| formula | system | functional | remark | result |
|---|---|---|---|---|
| β-Si3N4(0001) with 6.0 Cl and 6.0 NH per nm² | reaction Mo(CO)6 → Mo(CO)5* + CO, 1.50 nm² cell | HSE06-D3(BJ)//r2SCAN+rVV10 | r2SCAN+rVV10 missed its lab check on barriers | activation barrier from the adsorbed state 1.52 eV; apparent activation energy relative to the separated reactants 1.06 eV |
| SiO₂(101) (α-cristobalite, 4.9 single silanols/nm²) | reaction O-SiH3* + H → O-SiH2* + H2 (hydrogen abstraction by a radical; following O-H* + SiH3(NiPr2) → O-SiH3* + HNiPr2; the grafted Si is bonded to one O of the surface), 1.63 nm² cell | HSE06-D3(BJ)//r2SCAN+rVV10 | not checked against measurements | activation energy from the adsorbed state 0.03 eV; energy of the transition state with respect to the infinitely separated reactants -0.01 eV; backward activation energy from the adsorbed product complex 0.60 eV; effective activation barrier E_eff (maximum height of any state above any preceding state, desorption included) 0.09 eV |
| Nb(110) with a terrace F density of 0.8 per nm² | etch step *NbF4 + *F → NbF5(g) (the Nb is an adatom, and takes F from the terrace), 1.23 nm² cell | RPBE//r2SCAN+rVV10 | not checked against measurements; a higher saddle may lie on the way; other bonds change too | energy barrier 1.12 eV; backward barrier from the adsorbed product state 1.02 eV; max_(i<j) (Ej − Ei) along the reaction path, including desorption 1.96 eV |
| otherwise hydrogen-terminated Si(001) 2x1 surface | reaction H* + Cl* → HCl(g) (recombinative desorption) at the two atoms of one dimer (Si-H and Ge-Cl), 2.36 nm² cell | HSE06-D3(BJ)//r2SCAN+rVV10 with a ωB97M-V cluster correction | r2SCAN+rVV10 missed its lab check on barriers; no saddle was found | activation energy Ea 2.55 eV |
| defective α-AlF₃(011̄2) surface with one AlF₃ added as an ad-unit | ligand transfer F* + SiHCl(CH3)2 → H* + SiFCl(CH3)2, which hands H to the added Al atom (originally bonded to 5 F), 1.92 nm² cell | HSE06-D3(BJ)//r2SCAN+rVV10 | r2SCAN+rVV10 missed its lab check on barriers; a lower path may exist; the barrier may be largely the molecule's release from another site | activation energy from the adsorbed state 1.95 eV; ETS relative to the separated reactants 0.92 eV; backward barrier from the adsorbed product state 1.93 eV; max_(i<j) (Ej − Ei) along the reaction path, including desorption 1.95 eV |
| amorphous Si:H at 10 at.% H concentration (cell composition H₁₂Si₁₀₈) | reaction Si-H + H2O → Si-OH + H2 of one molecule with one Si-H bond, at one 1.5 Å bond picked for a low transition state, with the attacked Si bonded to H at 1.50, Si at 2.30, Si at 2.32 and Si at 2.32 Å, and the leaving H to 1 Si | rev-vdW-DF2 on r2SCAN+rVV10 geometries | barely checked against measurements; a learned potential made the glass; probably about 0.2 eV too low, to judge by coupled cluster on molecules | transition-state energy above the molecule's lowest state beside the bond 1.54 eV |
| hydrogen-covered (110) surface of silicon | reaction SiH3CH3(g) + H* → SiH2CH3* + H2(g) (exchange with a surface group; the molecule's Si atom gives one of its own H atoms to the leaving group, and takes the surface's) at a surface Si atom, 1.25 nm² cell | HSE06-D3(BJ)//r2SCAN+rVV10 | not checked against measurements; a lower path may exist | activation energy from the adsorbed state 2.57 eV; energy of the transition state with respect to the infinitely separated reactants 2.30 eV; backward activation energy from the adsorbed product complex 2.51 eV; effective activation barrier E_eff (maximum height of any state above any preceding state, desorption included) 2.57 eV |
| fluorinated monoclinic HfO₂(1̄11) surface at a F coverage of 18.3 nm⁻² | etch step *HfF4 + *O + HF(g) + H2O(g) → *HfF4-F + *O-H + H2O(g) (HF splitting its H-F bond over HfF4 and O, with H2O as the proton's relay), at a site where one Hf atom starts bonded to O at 1.96, O at 1.98, O at 2.22, F at 2.01, F at 2.05, F at 2.14, F at 2.34 Å, 1.31 nm² cell | rev-vdW-DF2//r2SCAN+rVV10 | not checked against measurements; a barrierless path may exist; a better way to the gas may need less; a higher saddle may lie on the way; a lower path may exist; no saddle was found; other bonds change too; the surface is metastable, as it has a lower form | transition-state energy relative to the initial state of the path 2.41 eV |
| Cu2O(100) with 5.6 bridging OH per nm² (a model of copper's native oxide) | reaction O-H* + MoO2Br2 → O-MoOBr2(OH)*, 1.43 nm² cell | rev-vdW-DF2//r2SCAN+rVV10 | r2SCAN+rVV10 missed its lab check on barriers; an electron probably moves on adsorption; its electronic state is in doubt | activation barrier from the adsorbed state 1.05 eV |
| pristine Ru(0001) surface | reaction Pt(MeCp)Me3 → C9H15Pt* + H* (dissociative adsorption), 1.01 nm² cell | r2SCAN+rVV10 | this method missed its lab check on barriers | activation energy from the adsorbed state 0.17 eV; TS energy vs. separated reactants -1.61 eV; reverse barrier 0.79 eV; overall energy barrier (largest rise from any state to a later one) 0.17 eV |
| amorphous Al₂O₃ surface with an OH density of 7.2 nm⁻² | reaction CH3O3S* + H2 → MeSO3H + H* at a full inhibitor layer of methanesulfonic acid (bound by MeSO3H + OH* → CH3SO3* + H2O; 3.6 per nm²), 1.11 nm² cell | optB88-vdW//r2SCAN+rVV10 | r2SCAN+rVV10 missed its lab check on layers' densities and losses; a lower path may exist; one patch of a glass that a learned potential made; the reference surface relaxed to a lower form; the slab has a lower form | activation barrier from the adsorbed state 2.15 eV; apparent activation energy relative to the separated reactants 2.05 eV |
| fluorinated bixbyite Y₂O₃(111) surface with 3.1 bridging F/nm² | etch step *YF2 + HCl(g) → *YF2-Cl + H (on 1 O) (HCl splitting its H-Cl bond), 1.94 nm² cell | r2SCAN+rVV10 | not checked against measurements; no saddle was found; the barrier from the intact adsorbed state is unknown | activation energy barrier with the start of the path taken as zero 0.00 eV |
| anatase TiO₂(101) without adsorbates | etch step *Ti + *OH + HF(g) → *Ti-F + H2O(g) (HF turning OH into H2O; once the site has reacted with 1 HF), 1.16 nm² cell | RPBE//r2SCAN+rVV10 | not checked against measurements; the barrier may be largely the molecule's release from another site | activation energy from the adsorbed state 0.29 eV; ETS relative to the separated reactants 0.07 eV; backward barrier from the adsorbed product state 0.53 eV |
| Ge(111), with one H on each top Ge atom | reaction Ge-H* + SiMe3(NMe2) → Ge-SiMe3* + HNMe2 (ligand exchange on a hydrogen-ended surface), 1.25 nm² cell | HSE06-D3(BJ)//r2SCAN+rVV10 | not checked against measurements | activation energy from the adsorbed state 1.02 eV; TS energy vs. separated reactants 0.48 eV; backward barrier from the adsorbed products 1.15 eV; ΔE‡_overall, largest rise from any state to a subsequent one, desorption step included 1.02 eV |
| pristine Cu(111) | reaction HfCp2Cl2 → Hf(C5H5)2Cl* + Cl* (HfCp2Cl2 = dichlorobis(cyclopentadienyl)hafnium), 0.88 nm² cell | RPBE//r2SCAN+rVV10 | r2SCAN+rVV10 missed its lab check on barriers | activation barrier from the adsorbed state 1.41 eV; apparent activation energy relative to the separated reactants 1.82 eV |
| bare m-ZrO₂(1̄11) surface | etch step *Zr + *OH + HCl(g) → *Zr-Cl + H2O(g) (HCl turning OH into H2O; once the site has reacted with 1 HCl), 1.33 nm² cell | rev-vdW-DF2//r2SCAN+rVV10 | not checked against measurements | activation energy from the adsorbed state 0.06 eV; ETS relative to the separated reactants -0.35 eV; backward barrier from the adsorbed product state 0.45 eV |